Computed values

Formula  Space group  Functional  Result
TiCo₃B₂  P6/mmm  DFT-r2SCAN  density ρ 7.10 g/cc; cohesive energy of the solid 5.58 eV per atom; DOS at EF 0.437 per eV per atom
HfInBiSe  P-3m1  r2SCAN+rVV10  density ρ 9.39 g/cc; energy above the convex hull of competing phases 292 meV per atom; cohesive energy of the solid 4.06 eV per atom; DOS at EF 0.60 per eV per atom